Computed values

According to LAK on r²SCAN geometries, an O atom (bonded to 2 Ga and 1 Zn; 3.77 Å from the defect) at interstitial H (charge -1; as a hydroxyl; nearest metals Zn at 2.4 Å, Zn at 2.4 Å, Zn at 2.6 Å, Ga at 2.7 Å and Ga at 2.8 Å) in amorphous phase of In-Ga-Zn-O with 1:3:6 cation stoichiometry (remark: such values missed their lab check; a learned potential made the glass; metals trap two of the electrons, and in HSE06 such forms are almost never as stable as charge +1; includes a lasting rearrangement of the glass) has a ¹⁷O quadrupolar coupling constant C_Q of 4.05 MHz. At the r2SCAN level, an O atom (bonded to 2 In and 2 Zn at 2.03 to 2.22 Å) in InGaZnO4 (amorphous) (defect-free, quenched sample 5) (remark: such values missed their lab check; a learned potential made the glass) shows a ¹⁷O quadrupolar coupling constant C_Q of 2.08 MHz and an EFG asymmetry parameter η of 0.82. At the r²SCAN with semicore states level, an O atom (bonded to 1 In and 2 Ga at 1.82 to 2.34 Å) in amorphous phase of In-Ga-Zn-O with 2:2:1 cation stoichiometry (defect-free, quenched sample 7) (remark: such values missed their lab check; a learned potential made the glass) shows a ¹⁷O quadrupolar coupling constant C_Q of -4.83 MHz. At the HSE06 on r²SCAN geometries level, an O atom (bonded to 2 In and 2 Zn at 1.94 to 2.27 Å) in amorphous In-Zn oxide (In:Zn = 2:1) (defect-free, quenched sample 1) (remark: such values missed their lab check; a learned potential made the glass) shows a ¹⁷O quadrupolar coupling constant C_Q of -0.90 MHz. According to HSE06 on r²SCAN geometries, an O atom (bonded to 2 In and 3 Zn at 1.96 to 2.37 Å) in amorphous phase of In-Ga-Zn-O with 5:1:3 cation stoichiometry (defect-free, quenched sample 2) (remark: such values missed their lab check; a learned potential made the glass) has a ¹⁷O quadrupolar coupling constant C_Q of 1.36 MHz. At the LAK on r²SCAN geometries level, an O atom (bonded to 1 Ga and 2 Zn; 2.40 Å from the defect) at interstitial H (charge -1; as a hydroxyl; nearest metals Zn at 2.4 Å, Zn at 2.4 Å, Ga at 2.5 Å, Zn at 2.6 Å and Ga at 2.8 Å) in amorphous phase of In-Ga-Zn-O with 4:2:3 cation stoichiometry (remark: such values missed their lab check; a learned potential made the glass; it may ionize in a larger cell; metals trap two of the electrons, and in HSE06 such forms are almost never as stable as charge +1) shows a ¹⁷O quadrupolar coupling constant C_Q of 5.51 MHz. At the HSE06 on r²SCAN geometries level, an O atom (bonded to 4 In at 2.09 to 2.22 Å) in amorphous phase of In-Ga-Zn-O with 10:1:1 cation stoichiometry (defect-free, quenched sample 2) (remark: such values missed their lab check; a learned potential made the glass) shows a ¹⁷O quadrupolar coupling constant C_Q of 1.83 MHz. At the r2SCAN level, an O atom (bonded to 3 Ga; 2.71 Å from the defect) at an O vacancy holding two H (charge 0; as two H on metals; the missing O was bonded to 3 Ga; nearest metals Ga at 1.6 Å, Ga at 1.8 Å, Ga at 2.7 Å, Ga at 2.8 Å and Ga at 3.4 Å) in amorphous Ga2O3 (remark: such values missed their lab check; a learned potential made the glass) shows a ¹⁷O quadrupolar coupling constant C_Q of 5.07 MHz and an EFG asymmetry parameter η of 0.17.